Calculated properties

crystal; case; theory; shortest O-Si interatomic distance in the supercell during the trajectory [Å]; Si–Si distance of closest approach in the simulation cell [Å]
disilicon dinitride oxide; recoiling Si atom, sinoite-type, a > b > c, 3 N + 1 O coordinated site, 200 atoms, T = 0 K, PKA direction [-1 -0.34 0.94], 36° off the closest bond, passing 0.9 Å from the N atom 3.8 Å ahead, one run with a 32.6 eV recoil; r2SCAN molecular dynamics; 1.24; 2.38